Calculated properties

[HSE06-D3(BJ) on r²SCAN+rVV10 geometries] single S atom on free-standing 1L h-BN with a four-atom vacancy of one N plus its three first neighbours (remark: r2SCAN+rVV10 missed the one such barrier measured; bonds of the sheet break open; the top is no saddle, but the path's highest minimum; only between two bound sites, not for getting free; leaving the opening costs more; partly strain, at r2SCAN+rVV10's lattice constant; this method shows no barrier at that structure): permeation barrier from the most stable adsorption site = -0.06 eV
[RPBE on r²SCAN+rVV10 geometries] one Hf atom on suspended single-layer 1H-MoSe2 with a vacancy cluster of one Mo plus its six nearest-neighbour Se atoms (remark: not checked against measurements; the empty opening is metastable; leaving the opening costs more): energy barrier for passing through the monolayer from its lowest-energy site = 0.44 eV
[r²SCAN+rVV10] Pd single atom + V_S(top) + V_S(bottom), nearest pair, in free-standing 1T-ZrS2 monolayer (remark: not checked against measurements; the empty opening is metastable): energy barrier for passing through the monolayer from its lowest-energy site = 1.13 eV
[HSE06+rVV10 on r²SCAN+rVV10 geometries] one Mn atom on free-standing monolayer 1T-SnS2 with one S vacancy in the upper face (remark: not checked against measurements; may not be converged; assumes that the spin changes freely; a lower state that displaces an atom of the sheet isn't counted): energy barrier for passing through the monolayer from its lowest-energy site = 1.84 eV
[HSE06+rVV10 on r²SCAN+rVV10 geometries] Ta on free-standing pristine 1L 1H-MoS2 under +4% biaxial strain (tensile) (remark: not checked against measurements; the highest hop lies on one face, not in the crossing; assumes that the spin changes freely): energy barrier for passing through the monolayer from its lowest-energy site = 2.92 eV
[RPBE on r²SCAN+rVV10 geometries] Mg single atom + V_Te(top) + V_Te(bottom), same column, in free-standing 1H-MoTe2 monolayer (remark: not checked against measurements; may not be converged; assumes that the spin changes freely; leaving the opening costs more; at its deepest site the atom has taken the place of one Mo, which it pushed off): energy barrier for passing through the monolayer from its lowest-energy site = 0.62 eV
[RPBE on r²SCAN+rVV10 geometries] single Ag atom on free-standing monolayer 1H-WSe2 with a single W vacancy (remark: not checked against measurements; leaving the opening costs more; this method shows no barrier at that structure): energy barrier for passing through the monolayer from its lowest-energy site = -0.03 eV
[rev-vdW-DF2 on r²SCAN+rVV10 geometries] one Ga atom on a free-standing 1H-MoSe2 sheet with a MoSe3 vacancy complex cut from the top side, three Se neighbours of the missing Mo being absent (remark: not checked against measurements; leaving the opening costs more): energy barrier for passing through the monolayer from its lowest-energy site = 0.62 eV
[rev-vdW-DF2 on r²SCAN+rVV10 geometries] isolated Bi atom on a suspended pristine 1T-ZrS2 monolayer (remark: not checked against measurements; may not be converged): energy barrier for passing through the monolayer from its lowest-energy site = 3.00 eV
[RPBE on r²SCAN+rVV10 geometries] one rhenium atom on free-standing monolayer 1H-WSe2 with oxygen in place of one selenium of the upper face (remark: not checked against measurements; leaving the opening costs more; a lower state that displaces an atom of the sheet isn't counted): energy barrier for passing through the monolayer from its lowest-energy site = 1.64 eV
[RPBE on r²SCAN+rVV10 geometries] one Ti atom on free-standing pristine monolayer 1H-WSe2, at 4% biaxial tension (remark: not checked against measurements; may not be converged; assumes that the spin changes freely; at its deepest site the atom has taken the place of one W, which it pushed off): energy barrier for passing through the monolayer from its lowest-energy site = 1.93 eV
[r²SCAN+rVV10] one Zr atom on suspended single-layer 1H-MoSe2 with a vacancy cluster of one Mo plus its six nearest-neighbour Se atoms (remark: not checked against measurements; the empty opening is metastable; leaving the opening costs more): energy barrier for passing through the monolayer from its lowest-energy site = 0.54 eV